Hg2Ga2S3Se (Cm) / r²SCAN+rVV10 / lowest optical phonon at the zone centre (negative if imaginary) 29.63 cm⁻¹
Ni2CuAl3 (Cmmm) / PET-OMat-S (machine-learned potential) / lowest optical phonon at the zone centre (negative if imaginary) 74.75 cm⁻¹
Zn4InGaO7 (P63/mmc), ε_[1-100] = +1%, uniaxial / r2SCAN / lowest optical phonon at the zone centre (negative if imaginary) 24.93 cm⁻¹ / mean electronic relative permittivity 4.157 / long-wavelength refractive index (mean over directions) 2.039
Ba3Lu2O7 (I4/mmm), at 3 GPa / r2SCAN / lowest optical phonon at the zone centre (negative if imaginary) 60.98 cm⁻¹
AuAlF6 (R-3), using the CuAlF6 cell parameters / r2SCAN (remark: doubtful: a missing or small moment may come from starting with too little spin, or none) / lowest optical phonon at the zone centre (negative if imaginary) -298.4 cm⁻¹
Ta2Nb2CN (P3m1) / PET-MAD-S 1.6 (machine-learned potential) / lowest optical phonon at the zone centre (negative if imaginary) 46.47 cm⁻¹
InB3P4 (Cm) / r2SCAN / lowest optical phonon at the zone centre (negative if imaginary) 68.44 cm⁻¹
alpha-Li3BN2, at 5 GPa / PBEsol / lowest optical phonon at the zone centre (negative if imaginary) 115.5 cm⁻¹
RbTlO (R3m) / PBEsol / lowest optical phonon at the zone centre (negative if imaginary) 63.09 cm⁻¹ / mean electronic relative permittivity 5.702 / long-wavelength refractive index (mean over directions) 2.388
Ga4Al3NSb6 (R3m) / PBEsol / lowest optical phonon at the zone centre (negative if imaginary) -173.2 cm⁻¹
Ti4N (Pm-3m) / PET-OMat-S (machine-learned potential) / lowest optical phonon at the zone centre (negative if imaginary) 176.5 cm⁻¹
Nb3W4Mo (P4/mmm) / PET-OMat-S (machine-learned potential) / lowest optical phonon at the zone centre (negative if imaginary) 59.67 cm⁻¹
TaRhPb (F-43m) / PBEsol / lowest optical phonon at the zone centre (negative if imaginary) 139.1 cm⁻¹ / mean electronic relative permittivity 21.89 / long-wavelength refractive index (mean over directions) 4.679 / birefringence (extraordinary less ordinary index) 0.000
SrFeCoSi2 (I-4m2) / HSE06 / lowest optical phonon at the zone centre (negative if imaginary) 146.0 cm⁻¹
Mo2Ag2Cu (I4mm), ε_[001] = +0.8%, uniaxial / PBEsol / lowest optical phonon at the zone centre (negative if imaginary) 79.80 cm⁻¹
V4NbB4 (I4/m) / PBEsol / lowest optical phonon at the zone centre (negative if imaginary) 145.1 cm⁻¹